Simulation summary

## tetragonal PdCoGaAl in P4mm, #99, at p = 4 GPa
DFT-PBEsol results
electronic density of states near the Fermi level (within about 0.2 eV): 0.457 states/eV per atom
average band velocity magnitude at EF: 5.205 10⁵ m/s
electron spin polarization in an energy window around EF: 13.41 %
max. atomic spin moment ms: 0.460 μ_B

## tetragonal TiNbCu₃ in I4mm, #107
DFT-PBEsol results
unit-cell parameter a: 3.075 Å
lattice parameter c: 14.44 Å
ρ_calc: 8.061 g/cm3
average nearest-neighbor distance: 2.553 Å
smallest first-neighbour distance of copper: 2.493 Å
largest Cu–ligand distance in the first coordination shell: 3.233 Å

## tetragonal CaCdO₂ in P4/mmm, #123
WC results
electronic density of states near the Fermi level (within about 0.2 eV): 0.091 states/eV per atom
single-crystal elastic constant C11: 267.8 GPa
single-crystal elastic constant C12: 163.5 GPa
single-crystal elastic constant C13: 2.56 GPa
single-crystal elastic constant C33: 159.5 GPa
single-crystal elastic constant C44: -1.58 GPa

## indium(II) selenide, freestanding sheet
DFT-PBE results
electron effective mass m*: 0.18 m₀